| Compound | Symmetry | Theory | Cell volume per atom [Å³/atom] |
|---|---|---|---|
| Mg2SCl2 | R-3m | optB86b-vdW | 20.4 |
| Ca₃Li₂S₄ | C2/c | r2SCAN meta-GGA | 21.1 |
| AsPd₈Sn₂ | P4/mmm | r2SCAN meta-GGA | 16.1 |
| Au₅Ca | F-43m | r2SCAN+rVV10 | 19.4 |
| Al2CO | Pmc21 | r2SCAN+rVV10 | 11.0 |
| CuTiW₂ | P4/nmm | r2SCAN meta-GGA | 14.9 |
| As₂PtRb₂ | Cmcm | r2SCAN+rVV10 | 29.9 |
| CuInMg₂ | Fm-3m | r2SCAN meta-GGA | 18.6 |